DFT results

## KCoO₂ (I4̄2d), transition: Néel
r²SCAN+U fit to orders results
mean-field T_N from exchange constants fitted to magnetic orderings: 1131 K
Weiss constant from a fit to ordered spin states: -1366 K
spin-wave bandwidth from exchange constants fitted to magnetic orderings: 146 meV
spin-wave speed c from a spin model fitted to the energies of magnetic orderings: 47.5 km/s